Calculated properties

compound  symmetry  method  result
Cl6 Cs5 In1  C2/m  r²SCAN+rVV10  ⟨q_Bader⟩(Cs) 0.85 e; ⟨q_Bader⟩(In) 0.78 e; ⟨q_Bader⟩(Cl) -0.84 e
Cu1 Sb1 Sc2  Amm2  r2SCAN meta-GGA  unscreened Drude plasma energy 3.05 eV; lowest unscreened intraband plasma energy over electric-field directions 2.53 eV; energy of the lowest plasmon mode 14.68 eV; solar absorptance αs (opaque) 54 %; luminous transmittance T_lum for a 10 nm thin film 30 %; width of the hyperbolic region 0.00 eV